compound & case & method & remark & result \\
\hline
unsupported 6-cation-layer (010) slab cleaved from ferroelectric o-ZrO₂ (Pca21) & polar axis along c, under +3% biaxial strain, clean surfaces & r2SCAN+rVV10 & the same calculation in HSE06 missed its lab check; it may have no barrier to the lower form; only metastable; the k-mesh can miss a band edge & ionisation energy (from the bulk band edge, mean of both faces) 7.87 eV \\
a free-standing (001) film of 6 cation layers cut from antipolar orthorhombic (Pbca) Hf0.5Zr0.5O2 & indexed on a 10.0 × 5.2 × 5.1 Å cell, Hf and Zr in alternate planes, with 5 H2O taken up on each face per 53 Å² cell & one-shot HSE06 on r2SCAN+rVV10 orbitals and geometries & this method missed its lab check; some molecules are loosely bound and turn easily; sensitive to the arrangement of H; the k-mesh can miss a band edge & ionisation energy (from the bulk band edge, mean of both faces) 7.31 eV \\
unsupported 2-cation-layer (001) slab cleaved from ferroelectric o-HfO₂ (Pca21) & polar axis along c, clean surfaces, labeled by the as-cut polarization & HSE06 on r2SCAN+rVV10 geometries & not checked against measurements; the film left that phase as it relaxed, and what it became depends on the search; the k-mesh can miss a band edge & ionisation energy (polarization's positive face) 8.29 eV; ionisation energy (polarization's negative face) 8.29 eV; electron affinity (polarization's positive face) 2.36 eV; electron affinity (polarization's negative face) 2.36 eV; calculated band gap (counting any surface states) 5.94 eV \\